Simulation summary

BST 50/50 (Amm2) by r²SCAN (remark: doubtful) => hole effective mass m$_h$* harmonically averaged over directions 1.214 m_0
W3MoO12 (I4mm), -1% biaxial strain in the (001) plane by GGA-PBEsol (remark: doubtful) => hole effective mass m$_h$* harmonically averaged over directions 1.553 m_0
CaNa$_2$H$_2$Cl$_2$ (P4/mmm) by PBE+D3(BJ) => hole effective mass m$_h$* harmonically averaged over directions 1.122 m_0
Ca$_2$SbPO$_6$ (Fm$\bar{3}$m) by GGA-PBE => hole effective mass m$_h$* harmonically averaged over directions 0.808 m_0
Sn$_3$ZnO$_4$ (Pmm2) by r²SCAN => hole effective mass m$_h$* harmonically averaged over directions 0.543 m_0
Ga$_2$InAlO$_6$ (R3) by r²SCAN (remark: doubtful) => hole effective mass m$_h$* harmonically averaged over directions 1.540 m_0
HgNa$_4$Sb$_2$ (R$\bar{3}$m) by WC => hole effective mass m$_h$* harmonically averaged over directions 0.501 m_0, Voigt–Reuss–Hill shear modulus 8.80 GPa, polycrystalline Young's modulus (Hill) 22.88 GPa, C11 38.79 GPa, C12 9.61 GPa
MgSnO$_2$ (P4/nmm) by rev-vdW-DF2 => hole effective mass m$_h$* harmonically averaged over directions 1.087 m_0
Hf$_3$GeO$_8$ (P$\bar{4}$m2), at 12 GPa by GGA-PBE => hole effective mass m$_h$* harmonically averaged over directions 1.265 m_0
NbTa$_3$N$_4$O$_4$ (Cm), -3% biaxial strain in the (100) plane, other dimensions held by GGA-PBE => hole effective mass m$_h$* harmonically averaged over directions 1.018 m_0, energy difference ΔE with respect to the unstrained lattice 42.13 meV atom⁻¹, average in-plane normal stress (+ tensile, − compressive) -16.89 GPa
TiSr$_2$N$_2$I$_2$ (I4/mmm), at 10 GPa by r²SCAN (remark: doubtful) => hole effective mass m$_h$* harmonically averaged over directions 1.158 m_0
ordered ZnS$_{0.5}$Se$_{0.5}$ (P$\bar{4}$m2), -1.5% biaxial strain in the (110) plane by GGA-PBE => hole effective mass m$_h$* harmonically averaged over directions 0.309 m_0, energy difference ΔE with respect to the unstrained lattice 2.693 meV atom⁻¹, average in-plane normal stress (+ tensile, − compressive) -1.274 GPa